Compound; System; Theory; Remark; Energy of adsorption before the reaction step (negative if bound) [eV]; ΔE_rxn (separated reactants → separated products) [eV]; Reaction energy from the separated reactants to the adsorbed products, before desorption [eV]; ΔE_des of the gaseous product [eV]
Si(100)-(2×1), with one F on each dimer atom; etch step (*Si)2(*SiF)Si• + CCl4(g) → (*Si)2(*SiF)SiCl + CCl3(g) (the dangling bond taking Cl from CCl4), 1.18 nm² cell; RPBE//r²SCAN+rVV10; not checked against measurements; 0.27; -1.19; -1.07; -0.12
α-cristobalite SiO₂(101) with 4.9 × 10¹⁴ F atoms per cm²; "etch step (*O)SiF3 + H(g) → *O• + SiHF3(g) (H• breaking the last Si-O back bond, from the Si side; once the site has reacted with 2 HF), A = 1.63 nm² per surface cell"; HSE06-D3(BJ)//r²SCAN+rVV10 with a CCSD(T) cluster correction; not checked against measurements; 0.00; 2.21; 1.84; 0.37